Calculated properties

GaN (P63mc) with Be on 2.08% of the Ga sites (9.2×10²⁰ cm⁻³), periodic array of neutral dopants, at the undoped r2SCAN lattice, no spin-orbit coupling | TASK on r²SCAN geometries (remark: not checked against measurements) | band velocity at the Fermi surface normalized to the undoped band's (corrected for the dopant array's band folding) 0.98 | spectral weight of the unfolded band at the Fermi surface 94 % | fraction of the band's weight on beryllium at the Fermi surface 0.4 % | replaced-atom character of the undoped band at the Fermi surface 0.5 %
metathesis reaction TaF<sub>5</sub> + Zn(C<sub>2</sub>H<sub>5</sub>)<sub>2</sub> → Ta(C<sub>2</sub>H<sub>5</sub>)F<sub>4</sub> + Zn(C<sub>2</sub>H<sub>5</sub>)F in the gas phase | collision-limit rate theory on PW6B95-D3(BJ)//ωB97X-D3(BJ) (remark: not checked against measurements; no saddle was found, and the real rate may be far lower) | log10 of an upper limit on the rate constant (cm³ molecule⁻¹ s⁻¹) at 100 °C in the high-pressure limit -14.7 | log10 of an upper limit on the rate constant (cm³ molecule⁻¹ s⁻¹) at 200 °C in the high-pressure limit -13.4 | log10 of an upper limit on the rate constant (cm³ molecule⁻¹ s⁻¹) at 300 °C in the high-pressure limit -12.6 | log10 of an upper limit on the rate constant (cm³ molecule⁻¹ s⁻¹) at 400 °C in the high-pressure limit -12.0
planar-constrained hexagonal h-Ga<sub>0.75</sub>Sc<sub>0.25</sub>N with 16.7% of the cations replaced by La, stress-free, one quasi-random Ga28Sc12La8N48 cell | r²SCAN+rVV10 | average Bader charge of Ga 1.60 e | average Bader charge of La 1.82 e | average Bader charge of Sc 1.90 e | average Bader charge of N -1.71 e
dipolar dissociation (DD) channel e⁻ + LaOBr → Br⁻ + [LaO]⁺ + e⁻ (gas phase) | PBE0-D3(BJ)//ωB97X-D3(BJ) (remark: not checked against measurements) | minimum energy thermochemically required for the reaction at 0 K 6.32 eV
dissociation of gaseous Zr(NH<sub>2</sub>)<sub>2</sub> into Zr(NH<sub>2</sub>) and NH<sub>2</sub> | PBE0-D3(BJ)//ωB97X-D3(BJ) (remark: not checked against measurements; a ground state's spin is unsure) | D_0 4.32 eV
Sc_Al + O_N complex at the (21-30)-plane 180° domain wall in wurtzite AlN, an IDB* with a kink every 2½ cells, whose step moves those kinks, charge +1, defect at (0.333, 0.667, 0) and (-0.333, 0.333, 0) of the non-polar parent's cell, one defect per 82 Å² of wall | LDA on r²SCAN+rVV10 geometries (remark: not checked against measurements; uncorrected for its images' field, which can attract the wall) | E<sub>bind</sub> (defect–wall, positive when attractive) 0.204 eV | absolute energy difference between the two domains 0.000 eV
SrTiO<sub>3</sub> crystallized in a perovskite lattice, (001) film at -2% biaxial strain, space group I4cm, pseudocubic axes a ≤ b | PBEsol (remark: not checked against measurements; omits the quantum motion that keeps real SrTiO3 non-polar) | mean Ti polar displacement along the a axis 0.000 Å | b component of the average Ti polar displacement 0.000 Å | polar displacement parallel to c averaged over titanium sites 0.113 Å
Lu/Ta co-substituted Pca2₁ Hf<sub>0.5</sub>Zr<sub>0.5</sub>O<sub>2</sub> (Lu on 3.12% of cation sites, Ta on 3.12% of cation sites), stress-free, one quasi-random Hf15Zr15LuTaO64 cell, uniform polarization reversal with the polar and spacer layers swapping roles | r2SCAN (remark: the same calculation in r2SCAN+rVV10 missed its lab check; another path to the same state is lower; real films switch at far lower fields) | forward intrinsic coercive field (maximum-slope estimate from the switching path) 12.2 MV/cm | intrinsic coercive field from the maximum slope of the switching path, backward 12.9 MV/cm
a-HfO<sub>2</sub> with an OH site density of 6.7 sites/nm², reaction C2H5O* + H2 → EtOH + H* at a full inhibitor layer of ethanol (bound by EtOH + OH* → C2H5O* + H2O; 5.9 per nm²), 1.19 nm² cell, gas at 10 Pa | transition-state theory on rev-vdW-DF2//r²SCAN+rVV10 (remark: r2SCAN+rVV10 missed its lab check on layers' densities and losses; one patch of a glass that a learned potential made; the reference surface relaxed to a lower form) | log10 of the net rate per site in s⁻¹ at 150 °C, ignoring competing reactions -11.8 | log10 of the net rate per site in s⁻¹ at 250 °C, ignoring competing reactions -8.5 | log10 of the net rate per site in s⁻¹ at 350 °C, ignoring competing reactions -6.6 | log10 of the net rate per site in s⁻¹ at 450 °C, ignoring competing reactions -5.3
bare α-Al2O3(0001), C atom (bonded to 3 H and C; one of 2 alike) of intact adsorbed iPrOH, coverage 0.73 per nm² | PBEsol ΔSCF on r²SCAN+rVV10 geometries | C 1s BE (vs. E<sub>vac</sub> of the adsorbate-free surface, one-point calibration to experiment) 290.40 eV
an isolated pair of neutral S and Cs atoms, lowest electronic state found, spin-unrestricted | scalar-relativistic r²SCAN | number of excess majority-spin electrons at a distance of 1.4 Å 1 | number of excess majority-spin electrons at a distance of 1.5 Å 1 | number of excess majority-spin electrons at a distance of 1.6 Å 1 | number of excess majority-spin electrons at a distance of 1.8 Å 1 | number of excess majority-spin electrons at a distance of 2 Å 1 | number of excess majority-spin electrons at a distance of 2.2 Å 1
bare Cu(111), reaction Hf(NMe2)4 → Hf(NMe2)3* + NMe2* (Hf(NMe2)4 = tetrakis(dimethylamido)hafnium) at a full inhibitor layer of pyrrole (bound by pyrrole → C4H4N* + ½ H2; 4.0 per nm²), 1.48 nm² cell | r²SCAN+rVV10 (remark: the inhibitors move aside, over an unknown barrier) | transition-state Bader charge of the reacting Hf atom 2.48 e | transition-state Bader charge of the reacting N atom -1.08 e
gaseous CoCl2(OMe2), name: dichloro(dimethyl ether)cobalt | r²SCAN-D4//ωB97X-D3(BJ) (remark: not checked against measurements; an electronic state is unsure) | E(neutral) − E(anion) at the optimised anion geometry (weakly bound fragments) 2.84 eV
hexagonal Ti<sub>3</sub>SiC<sub>2</sub> in P6<sub>3</sub>/mmc, Ru<sub>C</sub> defect | optB86b-vdW on r²SCAN geometries (remark: not checked against measurements) | heat of solution of ruthenium (references: bulk Ru, diamond-phase carbon) 5.65 eV
Al<sub>2</sub>O<sub>3</sub> film on the Al<sub>0.25</sub>Ga<sub>0.75</sub>N(0001) substrate, Ga atom (bonded to 2 N at 2.00 to 2.01 Å and 1 Al at 2.77 Å; 2.3 Å from the defect's centre; 0.5 Å into the Al0.25Ga0.75N from the interface at the Ga face (0001) of Al0.25Ga0.75N) at an N vacancy (charge +1; 1.5 Å into the Al0.25Ga0.75N from the interface at the Ga face (0001) of Al0.25Ga0.75N) in a stack | PBEsol ΔSCF on HSE06 geometries (remark: atoms' shifts narrowly missed their lab check; one small model of the interface; the glass has partly ordered; includes a wider rearrangement of the stack; atoms move off their sites) | E<sub>B</sub>(Ga 2p) − ⟨E<sub>B</sub>⟩(Ga 2p inside defect-free Al<sub>0.25</sub>Ga<sub>0.75</sub>N) 0.15 eV | initial-state Ga 2p CLS vs. the mean line of the defect-free Al<sub>0.25</sub>Ga<sub>0.75</sub>N interior 0.28 eV | core-hole screening term in the gallium 2p photoemission shift from the mean line inside the Al<sub>0.25</sub>Ga<sub>0.75</sub>N before the defect is introduced -0.13 eV
amorphous oxide with a metal composition of In:Ga:Zn = 1:1:2, Zn atom (bonded to 4 O; 2.72 Å from the defect) at interstitial H (charge -1; as H on metal; nearest metals Ga at 1.6 Å, Zn at 2.1 Å, Ga at 2.6 Å, Zn at 2.7 Å and Ga at 3.1 Å) | r2SCAN (remark: not checked against measurements; a learned potential made the glass; usually not the lowest form at this charge; without the cell's charged background, about 0.2 eV higher per unit of positive charge; with the core hole its sign may differ) | initial-state contribution to the Zn 1s binding energy shift from the average over Zn atoms in the defect-free film -0.23 eV | initial-state Zn 1s core-level shift (CLS) from the same atom's binding energy in the pristine structure -0.11 eV